DFT results

Ta2WCN2 (Amm2) / PBEsol / average volume per atom 11 Å³ per atom
W7Ru (Im-3m, no. 229), -0.8% [111] uniaxial strain / PBEsol / average volume per atom 15 Å³ per atom